{"formula": "Cs2F4Sr(101) surface", "sg": "Cmce", "xc": "r²SCAN+rVV10", "surface energy σ [J/m²]": 0.3}
{"formula": "AlCaO6SmTi", "sg": "Pc", "xc": "DFT-r2SCAN", "E_form [eV per atom]": -3.5}